DFT results

Within transition-state theory on PBEsol, a lone Ta ad-atom on Ru(101̄0) (remark: the same calculation in r2SCAN+rVV10 missed its lab check on barriers) is found to have a rate constant k_hop(25 °C) per path, second easiest direction of 1.6e-12 s⁻¹, a rate constant k_hop(100 °C) per path, second easiest direction of 1e-07 s⁻¹, a rate constant k_hop(250 °C) per path, second easiest direction of 0.032 s⁻¹ and a rate constant k_hop(400 °C) per path, second easiest direction of 34 s⁻¹.

a lone O ad-atom on Cu(110) was studied in transition-state theory on RPBE with r²SCAN+rVV10's prefactor (remark: the same calculation in r2SCAN+rVV10 missed its lab check on barriers), where its rate constant k_hop(25 °C) per path, second easiest direction equals 2.1e+07 s⁻¹, its rate constant k_hop(100 °C) per path, second easiest direction equals 2e+08 s⁻¹, its rate constant k_hop(250 °C) per path, second easiest direction equals 2.5e+09 s⁻¹ and its rate constant k_hop(400 °C) per path, second easiest direction equals 1e+10 s⁻¹.

a single S adatom on bare tetragonal W2N(001), of the β-Mo2N type was studied in transition-state theory on rev-vdW-DF2 (remark: the same calculation in r2SCAN+rVV10 missed its lab check on barriers; the surface is metastable, as it has a lower form), where its rate constant k_hop(25 °C) per path, second easiest direction equals 4.8e-16 s⁻¹, its rate constant k_hop(100 °C) per path, second easiest direction equals 1.9e-10 s⁻¹, its rate constant k_hop(250 °C) per path, second easiest direction equals 0.00044 s⁻¹ and its rate constant k_hop(400 °C) per path, second easiest direction equals 1.5 s⁻¹.

Within transition-state theory on rev-vdW-DF2 with r²SCAN+rVV10's prefactor, an isolated H adatom on clean anatase TiO₂(101) (remark: the same calculation in r2SCAN+rVV10 missed its lab check on barriers) is found to have a rate constant k_hop(25 °C) per path, second easiest direction of 6.5e-06 s⁻¹, a rate constant k_hop(100 °C) per path, second easiest direction of 0.030 s⁻¹, a rate constant k_hop(250 °C) per path, second easiest direction of 450 s⁻¹ and a rate constant k_hop(400 °C) per path, second easiest direction of 95000 s⁻¹.

a lone In ad-atom on Rh(110) was studied in transition-state theory on RPBE with PBEsol's prefactor (remark: the same calculation in r2SCAN+rVV10 missed its lab check on barriers), where its rate constant k_hop(25 °C) per path, second easiest direction equals 0.10 s⁻¹, its rate constant k_hop(100 °C) per path, second easiest direction equals 51 s⁻¹, its rate constant k_hop(250 °C) per path, second easiest direction equals 63000 s⁻¹ and its rate constant k_hop(400 °C) per path, second easiest direction equals 3.2e+06 s⁻¹.

a single Sb adatom on bare GaN(10-10) was studied in transition-state theory on PBEsol with r²SCAN+rVV10's prefactor (remark: the same calculation in r2SCAN+rVV10 missed its lab check on barriers; the prefactor is assumed, and may be tenfold off), where its rate constant k_hop(25 °C) per path, second easiest direction equals 3.1e-15 s⁻¹, its rate constant k_hop(100 °C) per path, second easiest direction equals 7.8e-10 s⁻¹, its rate constant k_hop(250 °C) per path, second easiest direction equals 0.0012 s⁻¹ and its rate constant k_hop(400 °C) per path, second easiest direction equals 3.0 s⁻¹.

a lone Ta ad-atom on W(100) was studied in transition-state theory on r²SCAN+rVV10 (remark: this method missed its lab check on barriers; the slab's magnetism may be an artefact), where its rate constant k_hop(25 °C) per path, second easiest direction equals 8.1e-18 s⁻¹, its rate constant k_hop(100 °C) per path, second easiest direction equals 7e-12 s⁻¹, its rate constant k_hop(250 °C) per path, second easiest direction equals 4.1e-05 s⁻¹ and its rate constant k_hop(400 °C) per path, second easiest direction equals 0.23 s⁻¹.

Within transition-state theory on RPBE with r²SCAN+rVV10's prefactor, a single Si adatom on bare NiAl(110) (remark: the same calculation in r2SCAN+rVV10 missed its lab check on barriers) is found to have a rate constant k_hop(25 °C) per path, second easiest direction of 380 s⁻¹, a rate constant k_hop(100 °C) per path, second easiest direction of 40000 s⁻¹, a rate constant k_hop(250 °C) per path, second easiest direction of 8.2e+06 s⁻¹ and a rate constant k_hop(400 °C) per path, second easiest direction of 1.5e+08 s⁻¹.

Within transition-state theory on HSE06//r²SCAN+rVV10 with r²SCAN+rVV10's prefactor, an isolated Ga adatom on H-terminated Si(100)-(2×1) (one H per dimer atom) (remark: the same calculation in r2SCAN+rVV10 missed its lab check on barriers) is found to have a rate constant k_hop(25 °C) per path, second easiest direction of 1.8e+09 s⁻¹, a rate constant k_hop(100 °C) per path, second easiest direction of 6.9e+09 s⁻¹ and a rate constant k_hop(250 °C) per path, second easiest direction of 3.2e+10 s⁻¹.